Simulation summary

| formula | system | method | C-Ge bond distance at the defect site [Å] |
|---|---|---|---|
| monoclinic zirconium dioxide | C at the O position complexed with Ge at the Zr position (C_O–Ge_Zr), charge -2, at a 4-fold site of O, C1 symmetry | HSE06 at r2SCAN's lattice | 1.888 |